Computed values

We ran DFT (LDA) on a sheet of WTe2 (R3m) (3 layers) (remark: doubtful) and found that its electron affinity is 3.96 eV.
When nitrogen on the carbon site in tetragonal MgCu₂ZrC₂ (P4/mmm) (25% N) is calculated with RPBE, the density of states within about 0.4 eV of the Fermi level is 0.419 states/eV per atom.
We ran AM05 on rhenium on the tungsten site (next to 4 V and 4 W) in monoclinic NbVW₂ (P2/m) (25% Re) and found that its density of states within about 0.4 eV of the Fermi level is 0.642 states/eV per atom.
When a neutral missing chlorine atom in NaCl (32-atom cell, Cl-rich) is calculated with SevenNet-l3i5+D3(BJ) (machine-learned potential), the defect formation energy is 2.87 eV.
When As substituting for Si (site 1 of 2) in Ge3Si (P3m1) (1 in 8) is calculated with DFT (PBEsol), the lattice constant a is 3.992 Å, the lattice constant c is 12.95 Å, the mean distance from the doped site to its 4 nearest neighbours is 2.515 Å and the change in volume per atom is 0.952 %.
We ran DFT (PBE) on magnesium on the silicon site (site 1 of 6) in trigonal ordered Si₀.₅Sn₀.₅ (P3m1) (16.7% Mg) and found that its density of states within about 0.4 eV of the Fermi level is 0.225 states/eV per atom.
We ran MACE-MPA-0 (machine-learned potential) on Sr4Pd8As4BiSbP2 (I4mm) and found that its bulk modulus is 69 GPa.
We ran DFT (PBEsol) on monoclinic Pb₄SSe₂Te (C2/m) (remark: without LO-TO splitting) and found that its top optical phonon is 174 cm⁻¹.
When a beta-Si₃N₄(0001) slab (P6₃/m) (5.8 Å film) is calculated with vdW-DF-cx, the ionization potential is 6.15 eV.
When an orthorhombic CsRbSiBrI₅(010) slab (Imm2) (11.9 Å film) is calculated with MS2, the ionization potential is 5.77 eV.
We ran DFT (PBE) on a neutral Zn-on-Te antisite in CdZnSeTe (R3m) (28-atom cell, from the pure elements) and found that its defect formation energy is 3.53 eV.
When a sheet of PdPtBrCl3 is calculated with DFT (LDA) (remark: doubtful: it includes the strain energy of another functional's geometry), the energy of mixing from PdPtCl4 and PdPtBr4 as such sheets is 5.166 meV/atom.